Computed values

Within HSE06 hybrid DFT, the (311) surface of BaBi3 [Pm-3m] (9.1 Å film) is found to have a calculated E<sub>gap</sub> of 0.00 eV.
The (110) surface of Pt<sub>5</sub>ScZn<sub>4</sub> [P4/mmm] (8.2 Å film) was studied in HSEsol, where its calculated E<sub>gap</sub> equals 0.00 eV.
Within r2SCAN50, aluminum monosulfide [Pnnm] is found to have a calculated E<sub>gap</sub> of 4.86 eV.
Within DFT (PBEsol), B<sub>8</sub>HfNb<sub>4</sub>Ta [C2/m] is found to have a calculated E<sub>gap</sub> of 0.00 eV.
Within HSE06 hybrid DFT, Al<sub>6</sub>As<sub>5</sub>P [R3] is found to have a calculated E<sub>gap</sub> of 2.45 eV.
A two-dimensional structure of Hf<sub>3</sub>Se<sub>6</sub>Te<sub>2</sub>Zr [Cm] (1 layer) was studied in HSE06+D3, where its calculated E<sub>gap</sub> equals 0.63 eV.
As<sub>2</sub>Ni<sub>8</sub>Sn [P-1] was studied in WC, where its calculated E<sub>gap</sub> equals 0.00 eV.
The (10-11) surface of Sc<sub>2</sub>Se [P6<sub>3</sub>/mmc] (8.9 Å film) was studied in HSE06 hybrid DFT, where its calculated E<sub>gap</sub> equals 0.00 eV.
Within HSE06 hybrid DFT, the (001) surface of V2Mo13 [P-1] (12.7 Å film) is found to have a calculated E<sub>gap</sub> of 0.00 eV.
Within HSE06 hybrid DFT, the (11-20) surface of GeSi3C [R-3m] (5.4 Å film) is found to have a calculated E<sub>gap</sub> of 0.00 eV.
Within HSEsol+SOC, AgCa<sub>2</sub> [I4/mcm] is found to have a calculated E<sub>gap</sub> of 0.00 eV.
The (100) surface of Al<sub>4</sub>MgY [Immm] (6.7 Å film) was studied in HSE06 hybrid DFT, where its calculated E<sub>gap</sub> equals 0.00 eV.
Within HSE06 hybrid DFT, Al12Si [Im-3] is found to have a calculated E<sub>gap</sub> of 0.00 eV.
The (100) surface of Sr2NiH5 [I4mm] (10.3 Å film) was studied in r2SCAN+rVV10, where its calculated E<sub>gap</sub> equals 0.00 eV.
Within HSE06 hybrid DFT, a dittmarite-type KH2MnPO5(100) slab (film 8.5 angstroms in thickness) (remark: not the ground state) is found to have a calculated E<sub>gap</sub> of 4.13 eV.
Within HSE06 hybrid DFT, Ga3Al2InSb3As3 [P1] is found to have a calculated E<sub>gap</sub> of 0.69 eV.
The (0001) surface of Ir<sub>3</sub>V [P6<sub>3</sub>/mmc] (6.5 Å film) was studied in DFT (PBEsol), where its calculated E<sub>gap</sub> equals 0.00 eV.
Within HISS, the (110) surface of SbScSe [P4/nmm] (5.4 Å film) is found to have a calculated E<sub>gap</sub> of 0.00 eV.
Ag<sub>2</sub>Cu<sub>5</sub>NiRu<sub>4</sub> [Cm] was studied in DFT (PBEsol), where its calculated E<sub>gap</sub> equals 0.00 eV.
Within HSE06 hybrid DFT, the (100) surface of Ti2Al5 [C2/m] (11.3 Å film) is found to have a calculated E<sub>gap</sub> of 0.00 eV.
SrAu2Cu [R-3m] was studied in PBEsol+D3(BJ), where its calculated E<sub>gap</sub> equals 0.00 eV.
Within HSE06 hybrid DFT, the (001) surface of Al<sub>2</sub>BaPt [Cmcm] (3.7 Å film) is found to have a calculated E<sub>gap</sub> of 0.00 eV.
Within MS-PBEl, a thin film exposing the (001) face of Mo<sub>4</sub>Ta<sub>3</sub> (about 11 Å thick ({100} on the underlying cubic axes)) is found to have a calculated E<sub>gap</sub> of 0.00 eV.
Ba<sub>2</sub>O<sub>6</sub>ScSn [P4/mmm] was studied in vdW-DF3-opt1, where its calculated E<sub>gap</sub> equals 0.00 eV.